[r2SCAN with HSE06 band edges] ordered Hf0.5Zr0.5O2 (P-1), P on the O site, at the 2i position of the ordered alloy, a site surrounded by 1 Hf, 2 Zr and 1 O atoms at 2.20 Å on average (remark: a further charge may be stable; this method missed its lab check): most positive stable charge = 5 e, q_min (lowest stable charge state) = -1 e